Computed values

rutile TiO2 in P42/mnm, nickel at the titanium position, charge +2, spin 1, about Cs symmetry, nucleus: Ni with 6 O at 1.85 to 1.87 Å, part of the defect, 1.86 Å from the atom with the most spin by r²SCAN on HSE06 geometries (remark: not checked against measurements; a lower, rearranged state exists; the ground state is unsure; the sign means little, as η is near 1) → quadrupole coupling eQVzz/h of ⁶¹Ni -5.66 MHz
Si, zinc substitutional next to nickel at an interstitial site, charge -1, spin 1/2, about Cs symmetry, nucleus: Ni with 5 Si at 2.30 to 2.34 Å and 1 Zn at 2.38 Å, part of the defect and with the most spin by HSE06 (remark: not checked against measurements) → quadrupole coupling eQVzz/h of ⁶¹Ni -15.6 MHz, field-gradient asymmetry η 0.53
A-La2O3, nickel at the lanthanum position, charge 0, spin 3/2, about C3v symmetry, nucleus: Ni with 4 O at 1.86 to 1.94 Å, part of the defect and with the most spin by PBEsol on HSE06 geometries (remark: not checked against measurements) → quadrupole coupling eQVzz/h of ⁶¹Ni -34.1 MHz
alpha-Al2O3 in R-3c, nickel at the aluminum position, charge 0, spin 1/2, about C1 symmetry, nucleus: Ni with 6 O at 1.87 to 2.01 Å, part of the defect and with the most spin by PBEsol on HSE06 geometries (remark: not checked against measurements) → quadrupole coupling eQVzz/h of ⁶¹Ni 51.1 MHz